Computed values

HSE06 gives NbTi$_2$Ge [P2$_1$/m, No. 11] a density of states within about 0.4 eV of the Fermi level of 0.523 states/eV per atom and an energy of mixing from Ti3Ge and Nb3Ge in the Cmcm structure of 14.14 meV/atom. EAM (force field) gives the (1 1 0) face of NiPt$_3$W [C2/c, No. 15] (d$_{slab}$ = 8.4 Å) a surface energy of 2.41 J/m². r²SCAN predicts that PbZr [Pnma, No. 62] has a volume of 24.6 Å³ per atom. LDA (VWN) predicts that a (001) film of CsLiPbSe2 (about 10 Å thick (on the ordered crystal's own axes)) has a theoretical band gap of 1.43 eV. EV93 predicts that the (1 0 0) face of Zn$_2$HgS$_3$ [Imm2, No. 44] (d$_{slab}$ = 5.8 Å) has an electron affinity of 3.51 eV. r²SCAN+rVV10 predicts that P at the Sb position (PSb) (site 2 of 3) in hexagonal Sb$_2$Te (substituted fraction x = 1/24) has a lattice constant a of 4.295 Å, a lattice constant c of 17.77 Å, a mean distance from the doped site to its 6 nearest neighbours of 3.013 Å and a change in volume per atom of -0.905 %. HSE12 predicts that the (1 1 0) face of AlNiRuMg [F$\bar{4}$3m, No. 216] (d$_{slab}$ = 12.6 Å) has a work function of 4.41 eV. EV93 predicts that a thin (100)-oriented layer of Ca$_4$Sr$_8$Ba (about 7 Å thick, orientation given in the ordered crystal's axes, with europium in place of the outermost calcium) has a work function of 2.32 eV.